Task: estimate the r2SCAN+rVV10 result for C14H14BrNO4 (space group P21, #4).
Answer: magnitude of the Br quadrupole coupling constant 555 MHz and highest ν_NQR(Br) 278 MHz

Task: estimate the r2SCAN+rVV10 result for orthorhombic K3SbS4.
Answer: mean net atomic charge of K from Bader analysis 0.82 e, mean net atomic charge of Sb from Bader analysis 1.63 e and mean net atomic charge of S from Bader analysis -1.02 e

Task: estimate the r2SCAN meta-GGA result for MgZrNi2 (space group P4/mmm).
Answer: ε_1 at 633 nm 0.15 and imaginary part of the dielectric constant at a wavelength of 633 nm 12

Task: estimate the r2SCAN+rVV10 result for C11H13FO4 (space group C2, #5).
Answer: theoretical lowest direct bandgap 4.28 eV

Q: What does r2SCAN meta-GGA give for MgRuB (space group Fddd)?
A: The magnitude of the Ru quadrupole coupling constant is 96.0 MHz, the highest ν_NQR(Ru) is 28.1 MHz, the EFG tensor eigenvalue V_zz for B is -1.08 ×10²¹ V/m², the asymmetry parameter η of the B EFG tensor is 0.85, the magnitude of the B quadrupole coupling constant is 1.06 MHz and the highest ν_NQR(B) is 0.593 MHz.

Q: What does r2SCAN meta-GGA give for Al2Pt9Co (space group P4/mmm, #123)?
A: The theoretical VBM–CBM gap is 0.00 eV.

Task: estimate the HSE06 hybrid DFT result for Ti2NiAg2Se6 (space group P-31m, #162).
Answer: theoretical lowest direct bandgap 1.07 eV

Q: What does r2SCAN meta-GGA give for AlInCu (space group P4/nmm, #129)?
A: The mean net atomic charge of Cu from Bader analysis is -1.61 e, the mean net atomic charge of In from Bader analysis is 0.17 e and the mean net atomic charge of Al from Bader analysis is 1.44 e.

Q: What does HSE06 hybrid DFT give for BiInNi2Zr2 (space group I-42d, #122)?
A: The theoretical lowest direct bandgap is 0.50 eV, the theoretical band-gap energy (incl. SOC) is 0.48 eV and the theoretical lowest direct bandgap including spin-orbit interaction is 0.48 eV.

Task: estimate the r2SCAN meta-GGA result for the 193Ir Mössbauer spectrum of Ir6TaSc5 (space group Immm, #71).
Answer: site-averaged isomer shift δ_IS (rel. to Ir metal) 1.21 mm/s

Task: estimate the r2SCAN+U+rVV10 result for Na2LiMnBr6 (space group P1).
Answer: effective mass of electrons 5.40 m_0

Task: estimate the r2SCAN meta-GGA result for Pt4Ru2W (space group C2/m, #12).
Answer: electronic DOS at the Fermi energy 0.96 per eV per atom

Q: What does r2SCAN meta-GGA give for BaNa2SiO4 (space group I-42m, #121)?
A: The formation enthalpy is -2.68 eV/atom.

Task: estimate the r2SCAN+U result for MgCoTeO6 (space group P-31c).
Answer: average Bader volume of Mg 5.0 Å^3, average Bader volume of Co 6.5 Å^3, average Bader volume of Te 8.4 Å^3 and average Bader volume of O 12.5 Å^3

Q: What does HSE06 hybrid DFT give for V(C4O4)(OH)·3H2O (space group P-1, #2)?
A: The theoretical lowest direct bandgap is 3.04 eV.

Q: What does r2SCAN+rVV10 give for Bi4Au2YLa (space group P4mm, #99)?
A: The hyperbolic spectral bandwidth Δ(ħω) is 0.00 eV and the average imaginary part of the interband relative permittivity (800–2500 nm) is 34.